Simulation summary

formula & symmetry & system & method & remark & calculated E$_{gap}$ [eV] & experiment \\
\hline
Bi6TeO12 & R-3 & - & HSE06 hybrid DFT & - & 3.5 & - \\
orthorhombic perovskite scandium chromite & - & - & HSE06 hybrid DFT & - & 4.3 & - \\
AgSbTe & C2/m & - & r2SCANh & - & 0.0 & - \\
Si$_{2}$BP & R3m, no. 160 & - & HSE06 hybrid DFT & - & 0.4 & - \\
Nowotny–Juza lithium zinc arsenide & - & - & HSE06 hybrid DFT & - & 1.6 & band gap = 1.5 eV (direct) \\
L12 Mn$_{3}$Ge & - & - & r2SCAN meta-GGA & - & 0.0 & Mn3Ge (phase not stated): band gap = 0 eV (a metal, no gap) \\
Cu2MnSiTe4 & I-42m & - & r2SCAN meta-GGA & - & 0.8 & - \\
Sn$_{3}$Te$_{4}$ & R$\bar{3}$m, no. 166 & - & HSE06 hybrid DFT & - & 0.0 & - \\
BaAs$_{2}$ & Pc, no. 7 & - & DD-r2SCANH with spin-orbit coupling & - & 0.8 & - \\
dolomite-type barium titanium borate & - & - & HSE06 hybrid DFT & - & 4.2 & - \\
Fe2GeO4 & Fd-3m & - & HSE06 hybrid DFT & - & 2.2 & optical gap = 2.3 eV (spinel, single crystal, approximate, optical absorption edge) \\
BiBaF$_{5}$ & C2/c, no. 15 & - & HSE06 hybrid DFT & - & 5.9 & - \\
magnesium pyrovanadate & C2/c, no. 15 & start: HSE06 & GW (G0W0 from HSE06) & - & 6.0 & - \\
alpha-GeTe & R3m & - & G0W0 with spin-orbit coupling & - & 0.6 & optical gap = 0.8 eV (crystalline, approximate absorption edge, probably Burstein-shifted above the true gap) \\
dugganite-type V$_{2}$Zn$_{3}$Pb$_{3}$TeO$_{14}$ & - & - & r2SCAN meta-GGA & - & 3.5 & band gap = 3.68 eV (trigonal) \\
MoP4 & C2/c & - & r2SCAN meta-GGA & - & 0.0 & - \\
InGd$_{3}$O$_{6}$ & Ia$\bar{3}$, no. 206 & - & HSE06 hybrid DFT & - & 3.7 & - \\
Mo$_{4}$Pr$_{2}$O$_{15}$ & P$\bar{1}$, no. 2 & - & HSE06 hybrid DFT & 4f levels left out & 4.4 & - \\
Sr2Bi2S5 & P-3m1 & - & HSE06 hybrid DFT & - & 1.7 & - \\
MgNa$_{2}$Cl$_{4}$ & Pbam, no. 55 & - & HSE06 hybrid DFT & - & 6.5 & - \\
anti-K2NiF4-type Ca$_{4}$Sb$_{2}$O & - & - & DD-RSH-CAM with spin-orbit coupling & - & 1.5 & - \\
Ti$_{5}$O$_{2}$ & C2/c, no. 15 & - & r2SCAN meta-GGA & - & 0.0 & - \\
InSrI$_{3}$ & Cmcm, no. 63 & - & HSE06 hybrid DFT & - & 3.5 & - \\
InSiS3 & P1 & - & HSE06 hybrid DFT & - & 3.6 & - \\